Simulation summary

bare RuAl(110), surface Al atom (bonded to 6 Ru and 2 Al, and to F of the adsorbate; 0.1 Å above the adsorbate-free surface's top heavy atom) beside reacted SF6 (split into F3S (on Ru), 2 × F (on Al and Ru) and F (on Al)), coverage 1.00 per nm² by r²SCAN+rVV10 (remark: other products may be lower) -> distance from Al to its nearest bonded Ru neighbour 2.52 angstrom, d_max(Al–Ru) 2.66 angstrom, shortest Al–Al bond length 2.91 angstrom, maximum Al–Al bond length 3.00 angstrom, surface–adsorbate Al–F bond length 1.89 angstrom